NiPt2W (Pmmm) was studied in PBEsol, where its phonon-limited resistivity at 300 K equals 9.1 μΩ cm.
Within PBEsol+DMFT, Ni2Nb (Fmmm) is found to have a largest lasting moment of a d shell in the paramagnet of 0.056 μB, a largest instantaneous moment of a d shell of 1.746 μB and a mass enhancement of the quasiparticles of 1.244.